First-principles data

zinc-blende ZnSe in F-43m, B on Se's site, charge -1, 2 unpaired electrons / DFT-r2SCAN / off-center displacement of B: 0.01 Å